RhPtCu6 (space group P-6m2), neutral V_Cu center (site 2 of 2), 24-atom cell, from the pure elements by PET-MAD-S 1.6 (machine-learned potential) → ΔEf 1.27 eV